Calculated properties

Formula & Theory & Remark & Result \\
\hline
trigonal NiTe$_{2}$ (0001) on tetragonal SnO$_{2}$ (110), coincidence cell 2 & r²SCAN+rVV10 & this method failed a lab check: work of separation & work of separation 0.702 J/m² \\
rhombohedral GaF$_{3}$ (01$\bar{1}$2) on rhombohedral Ga$_{2}$O$_{3}$ (01$\bar{1}$2) & r²SCAN+rVV10 & - & work of separation 1.40 J/m²; shortest distance across 1.83 Å; interface dipole 2.95 eV \\
tetragonal SnO$_{2}$ (100) on cubic Si (110), coincidence cell 2 & r²SCAN+rVV10 & - & work of separation 2.96 J/m²; shortest distance across 1.66 Å; interface dipole 0.641 eV \\
fcc Ag (111) on hexagonal La (0001) & r²SCAN+rVV10 & - & work of separation 2.25 J/m²; shortest distance across 2.99 Å; contact potential 1.11 eV \\